At the GGA-PBEsol level, Sc2Au4ZnGa (R-3m) shows a density of states within about 0.2 eV of the Fermi energy of 0.462 states/eV per atom.